1. alpha-quartz SiO2 (P3_221), B(Si)–P(Si), defect charge +1, C1 point symmetry: RPBE at r2SCAN's lattice mean distance from P to 4 O neighbours (for the defect's P) 1.553 Å, mean distance from B to 3 O neighbours (for the defect's B) 1.453 Å